r2SCAN run on α-Ga₂O₃ (R-3c) with a 3.12% Sn fraction on the Ga sublattice (1.3×10²¹ cm⁻³), periodic dopants in charge state q = 0, undoped lattice parameters from r2SCAN (remark: the same calculation in HSE06 missed its lab check) finished: change from spin-orbit coupling in the optical effective mass (undoped host with as many electrons in rigid bands) = 0.0 %
r2SCAN run on 4H-SiC:Sb (P63mc, 0.781% of C sites, [Sb] = 3.8×10²⁰ cm⁻³), neutral dopants repeated periodically, hexagonal (h) site with 4 Si neighbors, r2SCAN lattice constants of the undoped host, site symmetry 3m (remark: the same calculation in HSE06 missed its lab check; another form is close in energy, and other methods may prefer it) finished: change from spin-orbit coupling in the optical effective mass (undoped host with as many electrons in rigid bands) = 0.0 %
r²SCAN on r²SCAN+rVV10 geometries run on Sb-doped 2H-WSe₂ (P63/mmc) with 1% of Se sites substituted (3.2×10²⁰ cm⁻³), layered bulk crystal, periodically repeated neutral dopants, lattice parameters fixed at the undoped r2SCAN+rVV10 values (remark: the same calculation in HSE06 missed its lab check) finished: change from spin-orbit coupling in the optical effective mass (undoped host with as many holes in rigid bands) = -13 %
r2SCAN run on anatase TiO2 (I41/amd) with Cl on 3.12% of the O sites (1.8×10²¹ cm⁻³), periodic array of neutral dopants, at the undoped r2SCAN lattice, site symmetry m (remark: the same calculation in HSE06 missed its lab check) finished: change from spin-orbit coupling in the optical effective mass (undoped host with as many electrons in rigid bands) = 0.0 %
r2SCAN run on MgZnO2 (Pmc21) with Ga on 6.25% of the Zn sites (1.3×10²¹ cm⁻³), ordered alloy, periodic array of neutral dopants, at the undoped r2SCAN lattice (remark: the same calculation in HSE06 missed its lab check) finished: change from spin-orbit coupling in the optical effective mass (undoped host with as many electrons in rigid bands) = 0.0 %
r2SCAN run on Ge (Fd-3m) with V on 1.56% of the Ge sites (6.8×10²⁰ cm⁻³), periodic array of neutral dopants, at the undoped r2SCAN lattice, conduction band edge taken at L (remark: the same calculation in HSE06 missed its lab check) finished: change from spin-orbit coupling in the optical effective mass (undoped host with as many holes in rigid bands) = 14 %
r2SCAN run on InAs (F-43m) with Ca on 1.56% of the In sites (2.8×10²⁰ cm⁻³), periodic array of neutral dopants, at the undoped r2SCAN+rVV10 lattice (remark: the same calculation in HSE06 missed its lab check) finished: change from spin-orbit coupling in the optical effective mass (undoped host with as many holes in rigid bands) = 21 %
r2SCAN run on GaAlAs2 (P-4m2) with Be on 3.12% of the Al sites (3.4×10²⁰ cm⁻³), ordered alloy, periodic array of neutral dopants, at the undoped r2SCAN lattice (remark: the same calculation in HSE06 missed its lab check) finished: change from spin-orbit coupling in the optical effective mass (undoped host with as many holes in rigid bands) = 23 %
r2SCAN run on MgZnO2 (Pmc21) with Ga on 6.25% of the Mg sites (1.3×10²¹ cm⁻³), ordered alloy, periodic array of neutral dopants, at the undoped r2SCAN lattice (remark: the same calculation in HSE06 missed its lab check) finished: change from spin-orbit coupling in the optical effective mass (undoped host with as many electrons in rigid bands) = 0.0 %